Mg3Pt3Ge2Sb (Imm2, orthorhombic) by DFT (r2SCAN) => energy width of the hyperbolic regime 0.00 eV, CIELAB chroma 51, L* colour parameter 86, a* (redness/greenness) -3, b* value 51, minimum plasma energy over polarizations 5.15 eV
RuIrBe2 (Fm-3m, cubic) by DFT (r2SCAN) => energy width of the hyperbolic regime 0.00 eV, CIELAB chroma 23, L* colour parameter 95, a* (redness/greenness) -6, b* value 22, minimum plasma energy over polarizations 9.95 eV